crystal & symmetry & theory & plasma frequency [eV] & root mean square (RMS) electron velocity on the Fermi surface [×10⁵ m/s] & ρ0λ product [×10⁻¹⁶ Ω m²] & min. plasma freq. [eV] & highest plasma frequency ωp in any direction [eV] & figure of merit ρλ along the optimal transport axis [×10⁻¹⁶ Ω m²] \\
\hline
CaMgPuN3 & P21/m & DFT (r2SCAN) & 1.54 & 2.60 & 59.3 & 0.31 & 2.57 & 22.1 \\